Simulation summary

| Crystal | Symmetry | Method | Remark | ΔH_mix relative to GaAlP2 (P3m1) and GaAlSb2 (P3m1) [meV/atom] |
|---|---|---|---|---|
| Al2Ga2PSb3 | P3m1, #156 | LDA | doubtful: it includes the strain energy of another functional's geometry | 39.60 |